Q: What does r2SCAN give for hexagonal CaTl2Bi2 (P63/mmc)?
A: The cell volume per atom is 36.5 Å³ per atom.